Calculated properties

revPBE predicts that AgAu2Pd in P2/m has a D(E) averaged from about 0.4 eV below to about 0.4 eV above EF of 0.320 states/eV per atom.

DFT-PBEsol predicts that Sb substituting for Ge in WGeSi in I4mm (1 in 9) has a D(E) averaged from about 0.4 eV below to about 0.4 eV above EF of 0.207 states/eV per atom.

DFT (LDA) predicts that Ti2WHfO8 in Cmm2 has a D(E) averaged from about 0.4 eV below to about 0.4 eV above EF of 0.501 states/eV per atom, a spin polarisation near the Fermi level of 8.09 % and a highest spin moment of any atom of 0.194 μ_B.

DFT-PBEsol predicts that a hafnium dopant on a zirconium site in CuZrSi2 in P4/nmm (12.5% Hf) has a D(E) averaged from about 0.4 eV below to about 0.4 eV above EF of 0.393 states/eV per atom.

DFT-PBE gives neutral aluminum on the carbon site in 211 MAX phase AlNb2C (32-atom cell) a D(E) averaged from about 0.4 eV below to about 0.4 eV above EF of 0.371 states/eV per atom.

rVV10 gives a tantalum dopant on a tungsten site in WNbSe3Te in P3m1 (1 in 4) (remark: doubtful) a D(E) averaged from about 0.4 eV below to about 0.4 eV above EF of 0.585 states/eV per atom.

DFT-r2SCAN gives a tungsten dopant on a molybdenum site (site 1 of 2) in Mo3TaN4 in C2/m (8.33% W) a D(E) averaged from about 0.4 eV below to about 0.4 eV above EF of 0.397 states/eV per atom.

LAK predicts that HfMoN2 in P-6m2 has a D(E) averaged from about 0.4 eV below to about 0.4 eV above EF of 0.395 states/eV per atom.

DFT-PBEsol predicts that a neutral As-on-Al antisite in GaAl2As3 in C2/m (30-atom cell) has a D(E) averaged from about 0.4 eV below to about 0.4 eV above EF of 0.423 states/eV per atom.

PBE+D3(BJ) gives a titanium dopant on a hafnium site (site 2 of 2) in ZrHf2Se3Te3 in P3m1 (1 in 8) a D(E) averaged from about 0.4 eV below to about 0.4 eV above EF of 0.256 states/eV per atom.

DFT-PBEsol gives neutral hydrogen in an interstitial position in fcc Zr (27-atom cell) a D(E) averaged from about 0.4 eV below to about 0.4 eV above EF of 1.356 states/eV per atom.

AM05 predicts that Hf4Co7Ge6 in Im-3m has a D(E) averaged from about 0.4 eV below to about 0.4 eV above EF of 0.454 states/eV per atom.

DFT-PBE gives a neutral titanium vacancy in TiHfN in Pmn21 (24-atom cell) a D(E) averaged from about 0.4 eV below to about 0.4 eV above EF of 0.587 states/eV per atom.

DFT-r2SCAN predicts that SrCa3Si8 in C222 (remark: doubtful) has a D(E) averaged from about 0.4 eV below to about 0.4 eV above EF of 0.256 states/eV per atom.

r2SCAN+D3(BJ) predicts that Te substituting for Se (next to 3 Ta) in TaMoSe4 in P-6m2 (1 in 16) (remark: doubtful) has a D(E) averaged from about 0.4 eV below to about 0.4 eV above EF of 0.300 states/eV per atom.

DFT (LDA) predicts that CrV4Ta in F-43m has a D(E) averaged from about 0.4 eV below to about 0.4 eV above EF of 0.792 states/eV per atom.

DFT-PBEsol gives Mn substituting for Si in Sn4SiGe3 in P3m1 (under +3% of biaxial strain in the (0001) plane (on the ordered crystal's own axes), 1 in 4) a D(E) averaged from about 0.4 eV below to about 0.4 eV above EF of 0.242 states/eV per atom, a spin polarisation near the Fermi level of 6.21 %, a net spin magnetization integrated over the cell of 3.698 μ_B and a highest spin moment of any atom of 3.436 μ_B.

SCAN predicts that ReMo3 in P4/mmm has a D(E) averaged from about 0.4 eV below to about 0.4 eV above EF of 0.734 states/eV per atom.

DFT-PBEsol predicts that Mn6Ni16Ge7 in Fm-3m has a D(E) averaged from about 0.4 eV below to about 0.4 eV above EF of 0.644 states/eV per atom and a highest spin moment of any atom of 3.540 μ_B.

PW91 predicts that OsRu in C2/m has a D(E) averaged from about 0.4 eV below to about 0.4 eV above EF of 0.734 states/eV per atom.

DFT-PBEsol gives a 2D sheet of CuS (remark: doubtful: the average over energy may be far from the value at the Fermi level itself, and can even change the other way) a D(E) averaged from about 0.4 eV below to about 0.4 eV above EF of 0.395 states/eV per atom.

WC gives Ge substituting for Si (site 2 of 4) in TiPt3Si4 in Pm (1 in 16) a D(E) averaged from about 0.4 eV below to about 0.4 eV above EF of 0.492 states/eV per atom.

DFT-PBE predicts that a zirconium dopant on a titanium site in TiN (6.25% Zr) has a D(E) averaged from about 0.4 eV below to about 0.4 eV above EF of 0.388 states/eV per atom.

DFT-PBE gives neutral hydrogen in an interstitial position in CuAl in P4/mmm (32-atom cell) a D(E) averaged from about 0.4 eV below to about 0.4 eV above EF of 0.312 states/eV per atom.